Computed values

According to DD-RSH-CAM, ZrAg2Rb2Se2Te2 (C2) has a calculated widest gap near the Fermi level of 3.034 eV and a calculated gap between filled and empty levels of 3.034 eV.